HSE06 predicts that orthorhombic Pb7ZnTe8 (space group Pmmm) has a computed smallest direct gap of 1.041 eV.